DFT results

| formula | symmetry | case | method | lowest Γ-point phonon frequency excluding acoustic modes (imaginary reported as negative) [cm^-1] |
|---|---|---|---|---|
| AgCu2SbTe4 | I-42m | +0.75% biaxial strain in the (110) plane | MACE-MPA-0 (machine-learned potential) | 40.40 |
| ordered Hg0.25Cd0.75Se | P-43m, No. 215 | - | HSE | 32.14 |
| ordered Ga0.8Al0.2N | I-4, No. 82 | - | HSE | 200.7 |
| Ge3Si7 | Imm2 | +1% uniaxial strain along [010] | GGA-PBEsol | 76.46 |